DFT results

Crystal & Space group & Method & Remark & Result \\
\hline
V$_4$CrMn & P4/mmm & PET-OMat-S (machine-learned potential) & - & elastic constant C44 38.75 GPa; Poisson's ratio (Hill average) 0.369; longitudinal speed of sound in a polycrystal 6.421 km/s; transverse speed of sound in a polycrystal 2.927 km/s; elastic Debye temperature 422.9 K \\
Hf2InC & R-3m & r2SCAN & - & resistivity times mean free path, ρλ (in the basal plane) 14.79 10⁻¹⁶ Ω m²; resistivity times mean free path, ρλ (along c) 73.24 10⁻¹⁶ Ω m² \\
SrInAlGe$_2$ & P3m1 & MACE-MPA-0 (machine-learned potential) & - & elastic constant C44 17.84 GPa; Poisson's ratio (Hill average) 0.299; longitudinal speed of sound in a polycrystal 3.812 km/s; transverse speed of sound in a polycrystal 2.040 km/s; elastic Debye temperature 230.5 K \\
PtRhCuAl3 & I4/mmm & HSE06 & doubtful: the cell and its end members may not have kept one structure & energy of mixing from Rh2CuAl3 and Pt2CuAl3 in the P4/mmm structure 19.03 meV/atom \\